ordered NiGe0.25Si0.75 (space group R3, no. 146) by SevenNet-0 (machine-learned potential) (remark: without LO-TO splitting) → top zone-centre optical mode 344 1/cm
ordered LiCl0.75Br0.25 (space group Cmmm, no. 65), -2% uniaxial strain along [100] by revPBE → E_strain 1.107 meV per atom, σ_uniaxial (tensile > 0) -0.902 GPa